Computed values

Crystal & Symmetry & Theory & Result \\
\hline
Sc3P & Pnma & r²SCAN & Sc 3d projected DOS at the Fermi level (states/eV per Sc atom) 0.63; P 3p projected DOS at the Fermi level (states/eV per P atom) 0.029 \\
LaInGe$_2$ (lanthanum indium germanide) & P4/mmm & r²SCAN & La 5d projected DOS at the Fermi level (states/eV per La atom) 0.32; La 4f projected DOS at the Fermi level (states/eV per La atom) 0.16; In 5s projected DOS at the Fermi level (states/eV per In atom) 0.077; In 5p projected DOS at the Fermi level (states/eV per In atom) 0.21; Ge 4s projected DOS at the Fermi level (states/eV per Ge atom) 0.052; Ge 4p projected DOS at the Fermi level (states/eV per Ge atom) 0.43 \\
Sr$_2$MnPt$_7$P$_3$ (strontium manganese platinum phosphide) & I$\bar{4}$m2 & r²SCAN & Sr 4d projected DOS at the Fermi level (states/eV per Sr atom) 0.15; Mn 3d projected DOS at the Fermi level (states/eV per Mn atom) 0.10; Pt 5d projected DOS at the Fermi level (states/eV per Pt atom) 0.34; P 3p projected DOS at the Fermi level (states/eV per P atom) 0.34 \\
Zr-Ti-Fe compound ZrTi$_5$Fe$_6$ & Cmmm & r²SCAN & Zr 4d projected DOS at the Fermi level (states/eV per Zr atom) 0.14; Ti 3d projected DOS at the Fermi level (states/eV per Ti atom) 0.18; Fe 3d projected DOS at the Fermi level (states/eV per Fe atom) 0.13 \\
Na3AgGe & Cmcm & r²SCAN & Ag 4d projected DOS at the Fermi level (states/eV per Ag atom) 0.018; Ge 4s projected DOS at the Fermi level (states/eV per Ge atom) 0.007; Ge 4p projected DOS at the Fermi level (states/eV per Ge atom) 0.28 \\
Np-Cu-Al compound NpCu$_5$Al$_7$ & Imm2 & r²SCAN & Np 6d projected DOS at the Fermi level (states/eV per Np atom) 0.42; Np 5f projected DOS at the Fermi level (states/eV per Np atom) 0.48; Cu 3d projected DOS at the Fermi level (states/eV per Cu atom) 0.062; Al 3p projected DOS at the Fermi level (states/eV per Al atom) 0.18 \\
Zr-Nb-Pt compound Zr$_2$NbPt$_9$ & P4/mmm & r²SCAN & Zr 4d projected DOS at the Fermi level (states/eV per Zr atom) 0.44; Nb 4d projected DOS at the Fermi level (states/eV per Nb atom) 2.24; Pt 5d projected DOS at the Fermi level (states/eV per Pt atom) 0.18 \\
NiPd4 & R-3m & r²SCAN & Ni 3d projected DOS at the Fermi level (states/eV per Ni atom) 0.41; Pd 4d projected DOS at the Fermi level (states/eV per Pd atom) 0.78 \\
CrZr3S8 & R-3m & r2SCAN+rVV10 & Cr 3d projected DOS at the Fermi level (states/eV per Cr atom) 1.15; Zr 4d projected DOS at the Fermi level (states/eV per Zr atom) 0.070; S 3p projected DOS at the Fermi level (states/eV per S atom) 0.63 \\
Ca$_3$Th$_2$UN$_6$ (calcium thorium uranium nitride) & C2/m & r²SCAN & Ca 3d projected DOS at the Fermi level (states/eV per Ca atom) 0.35; Th 6d projected DOS at the Fermi level (states/eV per Th atom) 0.53; Th 5f projected DOS at the Fermi level (states/eV per Th atom) 0.088; U 6d projected DOS at the Fermi level (states/eV per U atom) 0.15; U 5f projected DOS at the Fermi level (states/eV per U atom) 1.24; N 2p projected DOS at the Fermi level (states/eV per N atom) 0.033 \\
Mg-Zr-Ru compound MgZr$_5$Ru$_6$ & Immm & r²SCAN & Zr 4d projected DOS at the Fermi level (states/eV per Zr atom) 0.24; Ru 4d projected DOS at the Fermi level (states/eV per Ru atom) 0.25 \\
La8SnGe5 & I-4 & r²SCAN & La 5d projected DOS at the Fermi level (states/eV per La atom) 0.034; La 4f projected DOS at the Fermi level (states/eV per La atom) 0.003; Sn 5s projected DOS at the Fermi level (states/eV per Sn atom) 0.001; Sn 5p projected DOS at the Fermi level (states/eV per Sn atom) 0.010; Ge 4s projected DOS at the Fermi level (states/eV per Ge atom) 0.001; Ge 4p projected DOS at the Fermi level (states/eV per Ge atom) 0.009 \\
Mo-Rh-Pt compound MoRh$_3$Pt$_{12}$ & P4/mmm & r²SCAN & Mo 4d projected DOS at the Fermi level (states/eV per Mo atom) 1.36; Rh 4d projected DOS at the Fermi level (states/eV per Rh atom) 1.98; Pt 5d projected DOS at the Fermi level (states/eV per Pt atom) 1.15 \\
Mg-Pd-Zn compound MgPdZn$_{11}$ & C2/m & r²SCAN & Pd 4d projected DOS at the Fermi level (states/eV per Pd atom) 0.14; Zn 3d projected DOS at the Fermi level (states/eV per Zn atom) 0.007 \\
CsSn$_4$O$_8$ (cesium tin oxide) & I4/m & r²SCAN & Sn 5s projected DOS at the Fermi level (states/eV per Sn atom) 0.13; Sn 5p projected DOS at the Fermi level (states/eV per Sn atom) 0.025; O 2p projected DOS at the Fermi level (states/eV per O atom) 0.049 \\
Rh4Ir4Pt5 & I4/m & r²SCAN & Rh 4d projected DOS at the Fermi level (states/eV per Rh atom) 1.48; Ir 5d projected DOS at the Fermi level (states/eV per Ir atom) 1.08; Pt 5d projected DOS at the Fermi level (states/eV per Pt atom) 1.03 \\
La2Ir3PtSb4 & P-4m2 & r²SCAN & La 5d projected DOS at the Fermi level (states/eV per La atom) 0.72; La 4f projected DOS at the Fermi level (states/eV per La atom) 0.13; Ir 5d projected DOS at the Fermi level (states/eV per Ir atom) 0.59; Pt 5d projected DOS at the Fermi level (states/eV per Pt atom) 0.41; Sb 5s projected DOS at the Fermi level (states/eV per Sb atom) 0.051; Sb 5p projected DOS at the Fermi level (states/eV per Sb atom) 0.31 \\
Ti-Ag-Au compound TiAgAu$_2$ & P4/mmm & r²SCAN & Ti 3d projected DOS at the Fermi level (states/eV per Ti atom) 1.22; Ag 4d projected DOS at the Fermi level (states/eV per Ag atom) 0.039; Au 5d projected DOS at the Fermi level (states/eV per Au atom) 0.11 \\
Ru-Rh compound Ru$_5$Rh$_3$ & Pmm2 & r²SCAN & Ru 4d projected DOS at the Fermi level (states/eV per Ru atom) 0.80; Rh 4d projected DOS at the Fermi level (states/eV per Rh atom) 1.02 \\
LaRuGe$_2$ (lanthanum ruthenium germanide) & Pnma & r²SCAN & La 5d projected DOS at the Fermi level (states/eV per La atom) 0.43; La 4f projected DOS at the Fermi level (states/eV per La atom) 0.086; Ru 4d projected DOS at the Fermi level (states/eV per Ru atom) 0.76; Ge 4s projected DOS at the Fermi level (states/eV per Ge atom) 0.027; Ge 4p projected DOS at the Fermi level (states/eV per Ge atom) 0.24 \\
Ti-Cu-Ga compound Ti$_2$CuGa$_2$ & P4/mbm & r²SCAN & Ti 3d projected DOS at the Fermi level (states/eV per Ti atom) 0.80; Cu 3d projected DOS at the Fermi level (states/eV per Cu atom) 0.10; Ga 4s projected DOS at the Fermi level (states/eV per Ga atom) 0.011; Ga 4p projected DOS at the Fermi level (states/eV per Ga atom) 0.15 \\
Mg-Ti-In compound MgTiIn$_2$ & P4/mmm & r²SCAN & Ti 3d projected DOS at the Fermi level (states/eV per Ti atom) 0.55; In 5s projected DOS at the Fermi level (states/eV per In atom) 0.016; In 5p projected DOS at the Fermi level (states/eV per In atom) 0.13 \\
Ca-Y-Mg compound Ca$_4$YMg$_5$ & P4/mmm & r²SCAN & Ca 3d projected DOS at the Fermi level (states/eV per Ca atom) 0.79; Y 4d projected DOS at the Fermi level (states/eV per Y atom) 1.19 \\
Pd5AuBi4 & I4 & r²SCAN & Pd 4d projected DOS at the Fermi level (states/eV per Pd atom) 0.24; Au 5d projected DOS at the Fermi level (states/eV per Au atom) 0.10; Bi 6s projected DOS at the Fermi level (states/eV per Bi atom) 0.041; Bi 6p projected DOS at the Fermi level (states/eV per Bi atom) 0.52 \\